r²SCAN predicts that the (111) surface of Y6In2C [Fm-3m] (11.2 Å film) has a density of states within about 0.2 eV of the Fermi level of 0.644 states/eV per atom. HSE06 predicts that sulfur incorporated on the selenium sublattice (S_Se) in ordered Mg0.25Cd0.75Se0.25Te0.75 [Amm2, no. 38] (1/4 substitution) has a theoretical widest gap near the Fermi level of 1.538 eV and a theoretical gap between filled and empty levels of 1.538 eV.